Computed values

Q: What does GLLB-SC give for wurtzite ZnTe [P63mc]?
A: The hole mass (harmonic mean over directions) is 0.243 m_e.
Experimentally, ZnTe (zinc blende, F-43m) has a hole mass of 0.6 m_e (single value).